Computed values

r2SCAN+rVV10 gives Ge2P2S6 (space group R-3) a bulk modulus of 26 GPa.

DFT (r2SCAN) predicts that CuNTi3 (space group Cmcm) has a bulk modulus of 175 GPa.

r2SCAN+U gives CdFe3O32P8Zn8 (space group P-1) a bulk modulus of 117 GPa.

DFT (r2SCAN) predicts that BiBrMgS2 (space group C2/m) has a bulk modulus of 40 GPa.

DFT (r2SCAN) gives Ag2GeK2Se4 (space group Fddd) a bulk modulus of 22 GPa.

r2SCAN+rVV10 predicts that ordered NaIn0.5Al0.5S2 (space group I-4) has a bulk modulus of 34 GPa.

DFT (r2SCAN) predicts that Co24HfIr7Sc16 (space group C2/m) has a bulk modulus of 153 GPa.

DFT (r2SCAN) predicts that K2BaBi3O9 (space group P-3m1) has a bulk modulus of 121 GPa.